Simulation summary

S3 Se1 Zr5 (Cm, No. 8) | SOGGA11 | average DOS within approximately ±0.4 eV of the Fermi level 0.656 states/eV per atom
ZnWO4 (P21/c), (001) surface, 5.1 Å film | DFT (PBEsol) | valence band maximum below the vacuum level 7.2 eV
Rh5CuAl6 (Immm) | DFT (r2SCAN) | cell volume per atom 13 Å³/atom
Li4SrBi2 (R-3m) | rev-vdW-DF2 (remark: doubtful: it includes the strain energy of another functional's geometry) | heat of formation -0.7 eV/atom
Ag5 Al3 (C2/m, No. 12), neutral Ag vacancy (VAg) (site 3 of 3), 24-atom supercell | DFT (PBEsol) | average DOS within approximately ±0.4 eV of the Fermi level 0.267 states/eV per atom
Ge1 Ni5 Pt1 Si5 (Pm, No. 6) | DFT-LDA | average DOS within approximately ±0.4 eV of the Fermi level 0.287 states/eV per atom
LaO, (110) film, about 10 Å thick, with Lu for the outermost La | HISS (remark: doubtful: this k-mesh is coarse for a metal) | vacuum work function 2.8 eV
Mo1 O11 Ta2 W1 (R3m, No. 160) | rVV10 | cell volume per atom 16 Å³/atom